Computed values

Q: What does PBE+U give for Tb2EuZn11 in #71?
A: The energy of formation is -0.31 eV/atom.

Q: What does PET-MAD-S 1.6 (machine-learned potential) give for PtPdAu2 in #10?
A: The bulk modulus is 163 GPa.

Task: estimate the PBE+D3 result for SnSi3C2Ge2 in #38.
Answer: density of states within about 0.2 eV of the Fermi level 0.209 states/eV per atom

Task: estimate the TPSS result for MgLaTiO4 in #107 (remark: doubtful: it includes the strain energy of another functional's geometry).
Answer: energy of formation -2.68 eV/atom

Q: What does revPBE give for GaAlNSb in #25 (remark: doubtful: it includes the strain energy of another functional's geometry)?
A: The energy of formation is -0.13 eV/atom.

Q: What does PBE give for a sheet of V2O5 (+3% uniaxial strain along the shortest lattice vector)?
A: The electron affinity is 6.75 eV.

Q: What does PET-OMAD-S (machine-learned potential) give for AgCuCl2 in P3m1 (remark: without LO-TO splitting)?
A: The top optical phonon is 272 cm-1.

Q: What does HSE06 give for PbZrO3 in #99?
A: The computed smallest direct gap is 3.711 eV.

Q: What does revPBE+SOC give for a sheet of Sb2Se2Te (+0.75% in-plane biaxial strain)?
A: The hole mass (harmonic mean over directions) is 0.505 m_e.

Q: What does MACE-MPA-0 (machine-learned potential) give for Cu2InAlO4 in #10 (-2.4% (001) biaxial strain)?
A: The energy relative to the unstrained cell is 11.65 meV/atom and the mean in-plane stress, positive in tension is -6.577 GPa.

Q: What does PBE give for TiTaNbCo9 in Amm2 (+2% uniaxial strain along [100])?
A: The lattice constant a is 3.692 Å, the lattice constant b is 5.098 Å, the lattice constant c is 15.29 Å, the mean distance to the nearest neighbour is 2.530 Å, the shortest distance from Co to its first shell of neighbours is 2.508 Å and the longest distance from Co to its first shell of neighbours is 2.597 Å.

Task: estimate the PBE result for BeCd2HgTe4 in #6 (remark: without LO-TO splitting).
Answer: top optical phonon 419 cm-1

Task: estimate the PBE result for CuRu3 in #166.
Answer: volume 13.7 Å³/atom

Task: estimate the WC result for WSe3 in #221.
Answer: bulk modulus 82 GPa

Task: estimate the HSE06 result for ZnCd3S4 in #8 (46% unlike-species pairs, P1 ordering) (remark: doubtful: it includes the strain energy of another functional's geometry).
Answer: energy relative to the Cm order -6.231 meV/atom

Task: estimate the PBE result for ZnSnO3 in C2/m.
Answer: mean electron mass 0.17 m_e

Q: What does LAK give for Al2AsSb in #160 (remark: without LO-TO splitting)?
A: The top optical phonon is 356 cm-1.

Q: What does PBEsol give for InGaZnO4 in R3m (-3% uniaxial strain along [11-20]) (remark: doubtful)?
A: The hole mass (harmonic mean over directions) is 1.011 m_e.

Q: What does PBE give for Cs2TaNbO6 in #25?
A: The volume is 18.6 Å³/atom.

Task: estimate the r2SCAN result for Sr2FeNbO6 in #123.
Answer: density of states within about 0.2 eV of the Fermi level 0.139 states/eV per atom, spin polarisation near the Fermi level -49.53 % and largest spin moment on one atom 4.017 μB

Q: What does PBEsol give for CdAgPO4 in #63 (-1.5% (001) biaxial strain)?
A: The mean electron mass is 0.35 m_e.

Task: estimate the PBEsol result for Ga4PAs2Sb in #160.
Answer: energy of formation -0.24 eV/atom

Q: What does r2SCANh give for Ba3HfTi2O9 in #99?
A: The computed band gap is 2.97 eV.

Experiment gives NaNbO3 (Pm-3m) a band gap of 3.29 eV (cubic perovskite).
Task: estimate the HSE06 result for cubic NaNbO3.
Answer: computed band gap 2.97 eV